We ran r2SCAN meta-GGA on Hg4PbSiP4 (No. 38) (remark: doubtful: it includes the strain energy of another functional's geometry) and found that its formation enthalpy is 0.22 eV atom⁻¹. We ran PET-OMat-S (machine-learned potential) on InGaAl4N6 (No. 156) and found that its formation enthalpy is -0.99 eV atom⁻¹. When K2SnGeCl6 (Pm) is calculated with LAK, the effective mass of electrons is 2.17 m₀. When rock-salt PbTe (Fm-3m) is calculated with PET-MAD-S 1.6 (machine-learned potential), the bulk modulus K is 39 GPa. Experiment gives it a bulk modulus of 41.1 GPa (303 K).